At the r²SCAN+rVV10 level, In2Se3 (space group Cc) shows a net magnetization of 0.0 μB per atom.

According to r²SCAN, ThFe2GeSi (space group I4mm) has a cell volume per atom of 17 Å³ per atom.

According to HSE06, SrBr2Cl4 (space group Cmce) has a calculated electronic band gap of 2.7 eV.

At the r²SCAN level, Ca3MnN3 (space group P6_3/m) shows a bulk modulus of 88 GPa.

According to r²SCAN+U, Cr2GeO5 (space group P21/c) has a theoretical density of 5.05 g/cm^3 and an energy above the convex hull of competing phases of 2 meV/atom.

According to PBEsol, MnRu2 (space group Cmcm) has a net magnetization of 0.0 μB per atom.

According to r²SCAN, VFe2Ni9 (space group P-3m1) has a maximum atomic magnetic moment μ_max of 3.28 Bohr magnetons, a saturation magnetic polarisation J_s of 0.94 T, a magnitude of the spin polarization at the Fermi level of 60 % and an E(lowest non-FM order) − E(FM) of 11 meV per magnetic atom.

At the r²SCAN+U level, CdCoMn2Ti2O8 (space group Imm2) shows an E_f of -2.3 eV atom⁻¹.

According to r²SCAN, Cs2K3Ti2F13 (space group Cm) has a calculated minimum vertical gap between the valence and conduction bands of 3.23 eV.

According to r²SCAN, Re6Mn23 (space group Fmm2) has a cell volume per atom of 13 Å³ per atom.

According to r²SCAN+rVV10, B2S2O9 (space group C2) has a bulk modulus of 42 GPa.

At the PBEsol+DMFT at 600 K with a fixed double counting, paramagnetic level, MgNi2Pd5 (space group P4/mmm) (double counting: fixed, bands: pbesol, kelvin: 600) shows a DMFT spectral gap in the paramagnetic state of 0.0 eV, an effective mass enhancement from dynamical mean-field theory of 1.88, a Sommerfeld constant per formula unit calculated within DMFT of 51.4 mJ/(mol K²), a largest persistent on-site moment along one axis in the paramagnetic DMFT solution of 0.65 Bohr magnetons and a maximum DMFT instantaneous local moment √⟨m_z²⟩ of 1.08 Bohr magnetons.

At the r²SCAN level, the (110) surface plane of Fe4NiPd3 (space group I4/mmm) shows a surface formation energy of 2.0 J/m2.

At the r²SCAN level, Th4Mn2Ni8Be3Si3As4N4 (space group I4/mmm) shows a cell volume per atom of 15 Å³ per atom.

At the PBEsol level, CaVN2 (space group R-3m) shows a bulk modulus of 193 GPa.

According to r²SCAN, Mg3IrO5 (space group Pmn21) has a cell volume per atom of 10 Å³ per atom.

According to r²SCAN, Ti4ON4 (space group Cmcm) has a bulk modulus of 256 GPa.

At the r²SCAN level, MnCo3Al3 (space group R-3m) (remark: the magnetic order is undecided) shows a net magnetization of 0.8 μB per atom.

At the r²SCAN+rVV10 level, BaYCuTe3 (space group Cmcm) shows a shear elastic modulus of 21 GPa and a Young's modulus (Y) of 55 GPa.

At the r²SCAN level, Mn3Fe3Ge2B (space group P-62m) shows an E_f of -0.2 eV atom⁻¹.

At the r²SCAN+rVV10 level, Mo3CoP4 (space group P63/mmc) shows a calculated electronic band gap of 0.0 eV.

At the r²SCAN+U level, TiTcO4 (space group P1) shows an E_f of -2.4 eV atom⁻¹.

At the r²SCAN level, the (012) surface plane of scandium aluminate perovskite (space group Pnma) shows a surface formation energy of 1.9 J/m2.

At the r²SCAN+rVV10 level, ScC3Bi4 (space group P3) shows a theoretical density of 8.16 g/cm^3, an energy above the convex hull of competing phases of 35 meV/atom, an E_coh of 4.87 eV atom⁻¹ and a DOS at E_F of 0.18 per eV per atom.